When a freestanding HfO2 membrane with (101) faces and 6 cation layers, derived from the tetragonal P42/nmc polymorph (indexed on a 3.6 × 3.6 × 5.2 Å cell, bare, doped with 2 Sc for Hf and 1 O vacancy per 45 Å² cell, dopants in the outermost cation layer) is calculated with r2SCAN on r2SCAN+rVV10 geometries (remark: not checked against measurements; includes the doped film's leaving its phase), the solution energy (taking up bixbyite Sc2O3 and giving off monoclinic HfO2) is -0.702 eV per Sc and the Δ(E_vac,near − E_vac,far) on doping (faces near to and far from the dopants) is 1.98 eV.